Computed values

## a rearranged form of amorphous SiO2 with F, after adsorbing 5.5 HF per nm², 1.45 nm² cell
r2SCAN+rVV10 results
remark: a rebuilt layer, which a real surface needn't reach; one patch of a glass that a learned potential made
mean Bader charge before modification of surface O bonded to 1 H of the added atoms: -1.68 e
q_O from Bader analysis, averaged over surface O with 1 bonded added H, after modification: -1.50 e
mean O–Si back-bond length before modification, for back bonds that stay intact, surface O bonded to 1 of the added H: 1.614 angstrom
mean O–Si back-bond length after modification, intact back bonds of surface O bonded to 1 added H: 1.593 angstrom